Simulation summary

orthorhombic Ba2Cd3Bi4(110) surface in Cmce, no. 64 by r2SCAN → work function 3.58 eV
tetragonal Ag2CuSbTe4(102) surface in I-42m, no. 121 by r2SCAN+rVV10 → work function 5.26 eV
cubic UMn(111) surface in Fd-3m, no. 227 by PBEsol → work function 2.67 eV
monoclinic Ta2NiAs(001) surface in P21/m, no. 11, without spin polarization by r2SCAN+rVV10 → work function 3.58 eV